Simulation summary

the gas-phase dissociation InMe(nPr)⁺ → In(nPr)⁺ + CH3 / ωB97M-V//ωB97X-D3(BJ) (remark: not checked against measurements) / E$_{diss}$ at 0 K: 2.42 eV
gas-phase dissociation SiH(NMe2)⁻ → Si(NMe2)⁻ + H / ωB97M-V//ωB97X-D3(BJ) (remark: not checked against measurements; a ground state's spin is unsure; more diffuse functions might bind the anion more; the ion is at best metastable) / E$_{diss}$ at 0 K: 3.19 eV